Calculated properties

We ran r²SCAN on PtZn₂Cu₄ (I4/mmm, #139) and found that its room-temperature resistivity is 5.9 micro-ohm cm.
We ran r²SCAN on Ni₇Al (I4/mmm, #139) (+0.75% biaxial strain in the (100) plane) and found that its DOS within ~0.2 eV of E_F is 0.954 states/eV per atom, its spin polarisation of the electronic states near the Fermi level is -58.43 %, its largest on-site spin moment is 0.754 μB, its strain-induced change in total energy is 0.887 meV atom⁻¹ and its avg. in-plane stress (+ = tension) is 1.791 GPa.
When BaLa₂Se₃ (P-3m1, #164) (+3.6% shear strain between [11-20] and [0001]) is calculated with r²SCAN (remark: without LO-TO splitting), the ω_max(Γ) is 187 cm⁻¹.
When BaTiNb2O8 (C2/m) is calculated with GGA-PBEsol, the m_e* is 1.28 m₀.